Calculated properties

Formula & Case & Method & Remark & Result \\
\hline
cubic BN (F-43m) doped with Sn on 3.12% of the B sites (2.7×10²¹ cm⁻³) & neutral dopants arranged periodically, cell fixed to the undoped r2SCAN cell & DFT-r2SCAN & not checked against measurements & mean stress-free linear lattice strain 1.485 %; dopant lattice expansion coefficient β = (Δa/a)/N 5.59 Å³; calculated ΔEg from dopant-induced strain only -0.058 eV \\
MgZnO2:Al (Pmc2₁, No. 26) with Al substituting for 3.12% of the Zn (6.6×10²⁰ cm⁻³) & ordered alloy, periodically repeated neutral dopants, lattice constants fixed at the undoped r2SCAN values & DFT-r2SCAN & not checked against measurements & mean stress-free linear lattice strain 0.013 %; relative change in the a lattice constant if the cell were allowed to relax 0.003 %; free-cell lattice strain along b 0.002 %; strain along the c axis if the cell were allowed to relax 0.034 %; dopant lattice expansion coefficient β = (Δa/a)/N 0.20 Å³; calculated ΔEg from dopant-induced strain only -0.002 eV \\